According to DFT (PBEsol), K2CaMg2Te4 (C2/m) has an E_form of -1.1 eV atom⁻¹. According to HSE06 hybrid DFT, BTaO4 (F-43m) has a conduction-band effective mass of 0.65 mₑ.